zinc-blende boron nitride, tungsten-on-boron substitution (W_B), +1 charge state with 2 unpaired e⁻ by HSE06 (remark: from a small supercell, whose images affect the defect strongly) -> W–N interatomic distance (4 closest N neighbours) 1.86 angstrom, harmonic tungsten–nitrogen stretch constant for the 4 closest nitrogen atoms 31.8 eV/Å²
gas-phase protolysis Ru(dmpd)2 + HCl → Ru(dmpd)Cl + Hdmpd, Hdmpd: 2,4-dimethyl-1,3-pentadiene, dmpd: 2,4-dimethylpentadienyl by ωB97X-D3(BJ) -> S(TS) − ΣS(isolated starting reactants) at 298 K and 1 bar for step 2 of 2 on the singlet path -140.6 J/(mol K), zero-point correction to the barrier measured from the separated reactants for step 2 of 2 on the singlet pathway 13.4 kJ mol⁻¹
amorphous SiBCN with 8% H (modelled as Si28B24N54C8H10), reaction Si-C + NH3 → Si-NH2 + H-C of one molecule with one Si-C bond, at one 1.82 Å bond picked as typical, with the attacked Si bonded to 3 N and 1 C, and the leaving C to 2 B and 2 Si at angles of 104°, 111° and 119° to the bond by r²SCAN+rVV10 (remark: barely checked against measurements; the glass is a bond-switching model; other bonds change too; this glass's gap and easiest reactions may be those of defects; probably about 0.2 eV too low, to judge by coupled cluster on molecules) -> saddle-point energy (isolated molecule + pristine glass taken as zero) 8.97 eV, activation barrier ΔE‡ referenced to the molecule's most stable precursor state at the bond 0.65 eV
gaseous BBr2, name: boron dibromide by ωB97X-D3(BJ) -> q_Hirshfeld(B) 0.04 e, Hirshfeld charge per Br atom -0.02 e, net Hirshfeld spin population at the B site 0.72, per-atom Br Hirshfeld spin population 0.14